First-principles data

At the TASK level, an Al vacancy near the Si₃N₄/Al₀.₂₅Ga₀.₇₅N interface, polar faces of Al₀.₂₅Ga₀.₇₅N (5.8 Å into the Al₀.₂₅Ga₀.₇₅N from interface 1, the metal face, (0001), of Al₀.₂₅Ga₀.₇₅N against Si₃N₄, site bonded to 4 N) (remark: one site in one model; the defect moves or rebonds away from this site; the same calculation in HSE06 missed its lab check) shows a +3/0 trap level above the Al₀.₂₅Ga₀.₇₅N valence band edge of 0.23 eV.
At the HSE06 level, interstitial H near the interface of SiO₂ with Al₀.₂₅Ga₀.₇₅N of either polarity (0.0 Å into the amorphous SiO2 from interface 2, the N face, (000-1), of Al0.25Ga0.75N against SiO2, bonded to 1 O at charge +1, bonded to 1 N at charge -1) (remark: one site in one model; a metastable level; the H stays a proton, with its electrons on the stack's own atoms; this method missed its lab check) shows a 0/-1 trap level above the Al₀.₂₅Ga₀.₇₅N valence band edge of 3.01 eV, an E_C − E_t (0/-1, Al₀.₂₅Ga₀.₇₅N) of 0.71 eV, a 0/-1 CTL referenced to the VBM of amorphous SiO₂ of 3.88 eV and a trap depth below the conduction band of amorphous SiO₂, 0/-1 transition of 3.59 eV.
At the TASK level, an N vacancy near the interface of Al2O3 on Al0.25Ga0.75N(0001) (3.5 Å into the Al0.25Ga0.75N from interface 2, the N face, (000-1), of Al0.25Ga0.75N against Al2O3, at a site bonded to 4 Ga) (remark: one site in one model; a metastable level in HSE06; the same calculation in HSE06 missed its lab check) shows a +2/+1 trap level above the Al₀.₂₅Ga₀.₇₅N valence band edge of 0.31 eV, a +1/0 trap level above the Al₀.₂₅Ga₀.₇₅N valence band edge of 2.92 eV and a 0/-1 trap level above the Al₀.₂₅Ga₀.₇₅N valence band edge of 2.89 eV.